Computed values

Q: What does RPBE//rev-vdW-DF2 give for formation of cyclo[CH$_{2}$CH$_{2}$CH$_{2}$CH$_{2}$CH$_{2}$CH$_{2}$CH$_{2}$CH]* and H* from cyclo[CH$_{2}$CH$_{2}$CH$_{2}$CH$_{2}$CH$_{2}$CH$_{2}$CH$_{2}$CH$_{2}$]* on the Ru(0001) facet?
A: The energy of the transition state relative to the gas-phase reactant is 1.52 eV.

Q: What does RPBE//rev-vdW-DF2 give for the reaction Rh(acac)(cod)* → Rh(cod)* + acac* on Rh(111) precovered with 0.6 acac per nm² (1.57 nm² cell, acac: acetylacetonate, cod: 1,5-cyclooctadiene) (remark: DFT didn't follow the whole path)?
A: The energy of the transition state relative to the gas-phase reactant is 0.89 eV.

Task: estimate the rev-vdW-DF2 result for breakdown of Co(CO)$_{4}$ already adsorbed on cobalt (0001) into Co(CO)$_{3}$* and CO* (remark: this method missed its lab check; it probably has a faster way to split; further bonds break past the saddle).
Answer: energy of the transition state relative to the gas-phase reactant -3.40 eV

Q: What does RPBE//rev-vdW-DF2 give for the elementary step SiCl$_{2}$F$_{2}$* + * → SiClF$_{2}$* + Cl* on NbSi$_{2}$(10-12) with Si termination?
A: The energy of the transition state relative to the gas-phase reactant is 0.85 eV.

Task: estimate the RPBE//rev-vdW-DF2 result for H loss from SiH$_{4}$* to form SiH$_{3}$* and H* on the Si-terminated (111) facet of C54-type TiSi$_{2}$ already bearing 7.3 Cl adatoms per nm² (A = 1.36 nm²) (remark: the layer has a lower arrangement that the search missed; the surface itself rearranges; counts from the reactant's rearranged layer; the top may be too high, as its layer is in a higher form than the reactant's; may include a further rebuilding of the surface; any barrier to entering the layer is left out).
Answer: energy of the transition state relative to the gas-phase reactant 1.15 eV

Q: What does RPBE//rev-vdW-DF2 give for the surface reaction SiHCl$_{3}$* → SiCl$_{3}$* + H* on the Si-terminated MnP-type RhSi(011) surface (axes b < a < c)?
A: The energy of the transition state relative to the gas-phase reactant is 0.37 eV.

Q: What does r2SCAN+rVV10//rev-vdW-DF2 give for the reaction SiH3N(CH3)2* → SiH2N(CH3)2* + H* on Si-terminated tetragonal MoSi2(112) precovered with 12.1 O per nm² (1.24 nm² cell) (remark: the same calculation in rev-vdW-DF2 missed its lab check on clean surfaces' barriers; the layer has a lower arrangement that the search missed; the surface itself rearranges; may include a further rebuilding of the surface; any barrier to entering the layer is left out)?
A: The energy of the transition state relative to the gas-phase reactant is -0.04 eV.

Q: What does rev-vdW-DF2 give for the reaction MoH2Cp2* → MoHCp2* + H* on Mo(110) precovered with 6.8 O per nm² (A = 1.75 nm²) (remark: this method missed its lab check on clean surfaces' barriers)?
A: The energy of the transition state relative to the gas-phase reactant is -3.57 eV and the energy of the transition state less that on the clean surface, both relative to the gas is 0.65 eV.

Q: What does rev-vdW-DF2 give for the reaction SiH2Cl2* → SiH2Cl* + Cl* on Ir(111) (remark: this method missed its lab check; it probably has a faster way to split; only an estimate, as no saddle converged; a reactant or product has no intact minimum)?
A: The energy of the transition state relative to the gas-phase reactant is -0.33 eV.

Task: estimate the rev-vdW-DF2 result for the reaction SiH3I* → SiH2I* + H* on Ru/Si-terminated CsCl-type RuSi(110) (remark: this method missed its lab check; it probably has a faster way to split).
Answer: energy of the transition state relative to the gas-phase reactant -1.47 eV

Q: What does r2SCAN+rVV10//rev-vdW-DF2 give for the bond-breaking step that turns adsorbed AlClI$_{2}$ into adsorbed AlI$_{2}$ plus chlorine adatom on Al/Ni-terminated NiAl(110) (remark: the same calculation in rev-vdW-DF2 missed its lab check)?
A: The energy of the transition state relative to the gas-phase reactant is -1.63 eV.

Q: What does r2SCAN+rVV10//rev-vdW-DF2 give for the reaction AlBr* → Al* + Br* on Al-terminated Al3Ta(110) (remark: the same calculation in rev-vdW-DF2 missed its lab check; the saddle is mainly another motion than the bond's breaking)?
A: The energy of the transition state relative to the gas-phase reactant is -1.72 eV.

Q: What does r2SCAN+rVV10//rev-vdW-DF2 give for the reaction AlH2(Cp)* → AlH2* + (Cp)* on Al/Ir-terminated IrAl(110) (remark: the same calculation in rev-vdW-DF2 missed its lab check; the barrier may be far too high, as the path may not begin at the reactant's lowest pose)?
A: The energy of the transition state relative to the gas-phase reactant is -2.83 eV.

Q: What does RPBE//rev-vdW-DF2 give for SiI$_{4}$* -> SiI$_{3}$* + I* on IrSi(011) with Si termination, in the b < a < c setting (remark: it probably has a faster way to split; an earlier saddle may be higher; a reactant or product has no intact minimum)?
A: The energy of the transition state relative to the gas-phase reactant is -0.11 eV.

Task: estimate the r2SCAN+rVV10//rev-vdW-DF2 result for SiI$_{3}$OC(CH$_{3}$)(CHC(CH$_{3}$)(O))* → acac* + SiI$_{3}$* on the Si-terminated PtSi(011) surface (b < a < c) (acac: acetylacetonate) (remark: the same calculation in rev-vdW-DF2 missed its lab check; only an estimate, as no saddle converged).
Answer: energy of the transition state relative to the gas-phase reactant -1.93 eV

Task: estimate the RPBE//rev-vdW-DF2 result for Al(N(CH$_{3}$)$_{2}$)2(acac)* → Al(N(CH$_{3}$)$_{2}$)(acac)* + N(CH$_{3}$)$_{2}$* on the Al/Co-terminated CoAl(110) surface (acac: acetylacetonate) (remark: the program warned about an electronic state).
Answer: energy of the transition state relative to the gas-phase reactant 1.26 eV